Task: estimate the r2SCAN result for Cu6AgGa (P-6m2, hexagonal).
Answer: mean Bader basin volume V_Bader of Cu 11.9 Å3, mean Bader basin volume V_Bader of Ag 15.4 Å3 and mean Bader basin volume V_Bader of Ga 13.4 Å3

Task: estimate the r2SCAN result for SrPdIn (Pbcm, orthorhombic).
Answer: mean Bader basin volume V_Bader of Sr 21.0 Å3, mean Bader basin volume V_Bader of Pd 28.6 Å3 and mean Bader basin volume V_Bader of In 27.4 Å3